Simulation summary

Within r²SCAN, LaFeSi2 [R-3m] is found to have a silicon electric field gradient (Vzz) of 0.83 ×10²¹ V/m² and a silicon electric field gradient (EFG) asymmetry parameter of 0.08.
Within r²SCAN, Ti2Rh3Ir3 [Pmmm] is found to have a titanium electric field gradient (Vzz) of 0.53 ×10²¹ V/m², a titanium electric field gradient (EFG) asymmetry parameter of 0.99, an unsigned quadrupole coupling constant (QCC) of Ti of 3.18 MHz and a max. NQR freq. (Ti) of 0.610 MHz.
Within r²SCAN+rVV10, CuGaTiTe3 [P21/m] is found to have a copper electric field gradient (Vzz) of 1.25 ×10²¹ V/m², a copper electric field gradient (EFG) asymmetry parameter of 0.57, an unsigned quadrupole coupling constant (QCC) of Cu of 6.64 MHz, a max. NQR freq. (Cu) of 3.50 MHz, a gallium electric field gradient (Vzz) of 3.54 ×10²¹ V/m² and a gallium electric field gradient (EFG) asymmetry parameter of 0.73.
Within r²SCAN, trigonal KPtAgH6 [P312] is found to have a hydrogen electric field gradient (Vzz) of 1.25 ×10²¹ V/m², a hydrogen electric field gradient (EFG) asymmetry parameter of 0.23, an unsigned quadrupole coupling constant (QCC) of H of 0.086 MHz and a max. NQR freq. (H) of 0.070 MHz.
monoclinic Pd8AlSb2 [C2/m] was studied in r²SCAN, where its aluminum electric field gradient (Vzz) equals -1.63 ×10²¹ V/m², its aluminum electric field gradient (EFG) asymmetry parameter equals 0.91, its unsigned quadrupole coupling constant (QCC) of Al equals 5.79 MHz, its max. NQR freq. (Al) equals 1.55 MHz, its antimony electric field gradient (Vzz) equals 6.07 ×10²¹ V/m² and its antimony electric field gradient (EFG) asymmetry parameter equals 0.17.
Y4SiPS2 [P2/m] was studied in r²SCAN, where its silicon electric field gradient (Vzz) equals -0.20 ×10²¹ V/m², its silicon electric field gradient (EFG) asymmetry parameter equals 0.59, its phosphorus electric field gradient (Vzz) equals 0.80 ×10²¹ V/m² and its phosphorus electric field gradient (EFG) asymmetry parameter equals 0.43.
rhombohedral Au2AlBi [R-3m] was studied in r²SCAN, where its aluminum electric field gradient (Vzz) equals 4.21 ×10²¹ V/m², its aluminum electric field gradient (EFG) asymmetry parameter equals 0.00, its unsigned quadrupole coupling constant (QCC) of Al equals 14.9 MHz, its max. NQR freq. (Al) equals 4.48 MHz, its bismuth electric field gradient (Vzz) equals 27.9 ×10²¹ V/m² and its bismuth electric field gradient (EFG) asymmetry parameter equals 0.00.
orthorhombic Cs2PtSb2 [Cmcm] was studied in r²SCAN+rVV10, where its antimony electric field gradient (Vzz) equals 22.3 ×10²¹ V/m², its antimony electric field gradient (EFG) asymmetry parameter equals 0.26, its unsigned quadrupole coupling constant (QCC) of Sb equals 293 MHz and its max. NQR freq. (Sb) equals 86.9 MHz.
orthorhombic Ce2CuGe6 [Amm2] was studied in r²SCAN, where its copper electric field gradient (Vzz) equals -1.12 ×10²¹ V/m², its copper electric field gradient (EFG) asymmetry parameter equals 0.48, its unsigned quadrupole coupling constant (QCC) of Cu equals 5.96 MHz and its max. NQR freq. (Cu) equals 3.09 MHz.
triclinic C12H12CuN8 [P-1] was studied in r²SCAN+rVV10, where its copper electric field gradient (Vzz) equals -8.65 ×10²¹ V/m², its copper electric field gradient (EFG) asymmetry parameter equals 0.16, its unsigned quadrupole coupling constant (QCC) of Cu equals 46.0 MHz and its max. NQR freq. (Cu) equals 23.1 MHz.
monoclinic Cs2AgF3 [C2/c] was studied in r²SCAN, where its cesium electric field gradient (Vzz) equals 5.25 ×10²¹ V/m², its cesium electric field gradient (EFG) asymmetry parameter equals 0.62, its unsigned quadrupole coupling constant (QCC) of Cs equals 0.435 MHz, its max. NQR freq. (Cs) equals 0.089 MHz, its silver electric field gradient (Vzz) equals 16.0 ×10²¹ V/m² and its silver electric field gradient (EFG) asymmetry parameter equals 0.68.
Within r²SCAN+rVV10, triclinic CuC10N2H6Br6 [P-1] is found to have a copper electric field gradient (Vzz) of -3.98 ×10²¹ V/m², a copper electric field gradient (EFG) asymmetry parameter of 0.38, an unsigned quadrupole coupling constant (QCC) of Cu of 21.2 MHz, a max. NQR freq. (Cu) of 10.8 MHz, a nitrogen electric field gradient (Vzz) of -5.12 ×10²¹ V/m² and a nitrogen electric field gradient (EFG) asymmetry parameter of 0.23.
Within r²SCAN+rVV10, monoclinic C8H5NO6 [C2/c] is found to have a nitrogen electric field gradient (Vzz) of -2.07 ×10²¹ V/m², a nitrogen electric field gradient (EFG) asymmetry parameter of 0.11, an unsigned quadrupole coupling constant (QCC) of N of 1.02 MHz and a max. NQR freq. (N) of 0.796 MHz.
Within r²SCAN, KAgHfSeS2 [P21/m] is found to have a hafnium electric field gradient (Vzz) of 9.66 ×10²¹ V/m², a hafnium electric field gradient (EFG) asymmetry parameter of 0.93, an unsigned quadrupole coupling constant (QCC) of Hf of 788 MHz, a max. NQR freq. (Hf) of 153 MHz, a selenium electric field gradient (Vzz) of 16.7 ×10²¹ V/m² and a selenium electric field gradient (EFG) asymmetry parameter of 0.02.
Within r²SCAN, tetragonal Sc4CoRh3 [P4/mmm] is found to have a cobalt electric field gradient (Vzz) of 0.81 ×10²¹ V/m², a cobalt electric field gradient (EFG) asymmetry parameter of 0.00, an unsigned quadrupole coupling constant (QCC) of Co of 8.19 MHz and a max. NQR freq. (Co) of 1.76 MHz.
Within r²SCAN, triclinic K3CuO3 [P-1] is found to have a copper electric field gradient (Vzz) of -7.74 ×10²¹ V/m², a copper electric field gradient (EFG) asymmetry parameter of 0.13, an unsigned quadrupole coupling constant (QCC) of Cu of 41.2 MHz and a max. NQR freq. (Cu) of 20.6 MHz.
tetragonal CuAuAl2Se4 [I-42m] was studied in r²SCAN, where its copper electric field gradient (Vzz) equals -2.39 ×10²¹ V/m², its copper electric field gradient (EFG) asymmetry parameter equals 0.00, its unsigned quadrupole coupling constant (QCC) of Cu equals 12.7 MHz, its max. NQR freq. (Cu) equals 6.37 MHz, its aluminum electric field gradient (Vzz) equals 0.82 ×10²¹ V/m² and its aluminum electric field gradient (EFG) asymmetry parameter equals 0.00.
Within r²SCAN, Ir3In2S2 [R-3m] is found to have a sulfur electric field gradient (Vzz) of -2.93 ×10²¹ V/m², a sulfur electric field gradient (EFG) asymmetry parameter of 0.00, an unsigned quadrupole coupling constant (QCC) of S of 4.92 MHz and a max. NQR freq. (S) of 2.46 MHz.
Within r²SCAN+rVV10, cubic Tl5AsBr8 [F-43m] is found to have an arsenic electric field gradient (Vzz) of 0.00 ×10²¹ V/m².
orthorhombic CsNaZrTe3 [Cmcm] was studied in r²SCAN+rVV10, where its cesium electric field gradient (Vzz) equals 6.19 ×10²¹ V/m², its cesium electric field gradient (EFG) asymmetry parameter equals 0.44, its unsigned quadrupole coupling constant (QCC) of Cs equals 0.513 MHz, its max. NQR freq. (Cs) equals 0.108 MHz, its sodium electric field gradient (Vzz) equals 0.22 ×10²¹ V/m² and its sodium electric field gradient (EFG) asymmetry parameter equals 0.02.
Within r²SCAN, orthorhombic Y3Co2Si7 [Cmmm] is found to have a cobalt electric field gradient (Vzz) of 0.97 ×10²¹ V/m², a cobalt electric field gradient (EFG) asymmetry parameter of 0.68, an unsigned quadrupole coupling constant (QCC) of Co of 9.84 MHz and a max. NQR freq. (Co) of 2.01 MHz.
orthorhombic Ba2ZnScSe5 [Cmc2_1] was studied in r²SCAN+rVV10, where its zinc electric field gradient (Vzz) equals 3.21 ×10²¹ V/m², its zinc electric field gradient (EFG) asymmetry parameter equals 0.20, its unsigned quadrupole coupling constant (QCC) of Zn equals 9.46 MHz, its max. NQR freq. (Zn) equals 2.82 MHz, its scandium electric field gradient (Vzz) equals 1.43 ×10²¹ V/m² and its scandium electric field gradient (EFG) asymmetry parameter equals 0.88.
Within r²SCAN+rVV10, La6Pt2AsSe3 [C2/m] is found to have an arsenic electric field gradient (Vzz) of 1.85 ×10²¹ V/m², an arsenic electric field gradient (EFG) asymmetry parameter of 0.62, an unsigned quadrupole coupling constant (QCC) of As of 13.9 MHz and a max. NQR freq. (As) of 7.38 MHz.
rhombohedral Ba2Mg(BO3)2 [R-3m] was studied in r²SCAN, where its barium electric field gradient (Vzz) equals 18.4 ×10²¹ V/m², its barium electric field gradient (EFG) asymmetry parameter equals 0.00, its unsigned quadrupole coupling constant (QCC) of Ba equals 105 MHz, its max. NQR freq. (Ba) equals 52.4 MHz, its magnesium electric field gradient (Vzz) equals 0.24 ×10²¹ V/m² and its magnesium electric field gradient (EFG) asymmetry parameter equals 0.01.
Within r²SCAN+rVV10, CsKPtSe2 [Imm2] is found to have a cesium electric field gradient (Vzz) of 7.99 ×10²¹ V/m², a cesium electric field gradient (EFG) asymmetry parameter of 0.51, an unsigned quadrupole coupling constant (QCC) of Cs of 0.663 MHz, a max. NQR freq. (Cs) of 0.138 MHz, a potassium electric field gradient (Vzz) of -1.44 ×10²¹ V/m² and a potassium electric field gradient (EFG) asymmetry parameter of 0.88.
hexagonal BaInGe [P6_3/mmc] was studied in r²SCAN, where its indium electric field gradient (Vzz) equals 1.85 ×10²¹ V/m², its indium electric field gradient (EFG) asymmetry parameter equals 0.00, its unsigned quadrupole coupling constant (QCC) of In equals 34.5 MHz, its max. NQR freq. (In) equals 5.76 MHz, its germanium electric field gradient (Vzz) equals -2.48 ×10²¹ V/m² and its germanium electric field gradient (EFG) asymmetry parameter equals 0.00.
Within r²SCAN+rVV10, CsAgSnCl6 [P312] is found to have a tin electric field gradient (Vzz) of -0.34 ×10²¹ V/m², a tin electric field gradient (EFG) asymmetry parameter of 0.00, a chlorine electric field gradient (Vzz) of 16.5 ×10²¹ V/m², a chlorine electric field gradient (EFG) asymmetry parameter of 0.35, an unsigned quadrupole coupling constant (QCC) of Cl of 32.7 MHz and a max. NQR freq. (Cl) of 16.7 MHz.
Within r²SCAN, tetragonal BaRh2In2 [P4/nmm] is found to have a barium electric field gradient (Vzz) of -1.80 ×10²¹ V/m², a barium electric field gradient (EFG) asymmetry parameter of 0.00, an unsigned quadrupole coupling constant (QCC) of Ba of 10.3 MHz and a max. NQR freq. (Ba) of 5.15 MHz.
Within r²SCAN, hexagonal Tm5Zr3Ni16As12 [P-62m] is found to have a zirconium electric field gradient (Vzz) of -4.14 ×10²¹ V/m², a zirconium electric field gradient (EFG) asymmetry parameter of 0.50, an unsigned quadrupole coupling constant (QCC) of Zr of 17.6 MHz and a max. NQR freq. (Zr) of 5.06 MHz.
V4Mo3Cr [P4/mmm] was studied in r²SCAN, where its chromium electric field gradient (Vzz) equals -1.21 ×10²¹ V/m², its chromium electric field gradient (EFG) asymmetry parameter equals 0.00, its unsigned quadrupole coupling constant (QCC) of Cr equals 4.39 MHz and its max. NQR freq. (Cr) equals 2.19 MHz.
monoclinic ordered TiTa1.5Nb0.5 [P2_1/m] was studied in r²SCAN, where its niobium electric field gradient (Vzz) equals -3.50 ×10²¹ V/m², its niobium electric field gradient (EFG) asymmetry parameter equals 0.50, its unsigned quadrupole coupling constant (QCC) of Nb equals 27.1 MHz and its max. NQR freq. (Nb) equals 4.42 MHz.
tetragonal Ca3Ni4B4N3 [I4/mmm] was studied in r²SCAN, where its nickel electric field gradient (Vzz) equals 2.84 ×10²¹ V/m², its nickel electric field gradient (EFG) asymmetry parameter equals 0.08, its unsigned quadrupole coupling constant (QCC) of Ni equals 11.1 MHz and its max. NQR freq. (Ni) equals 5.58 MHz.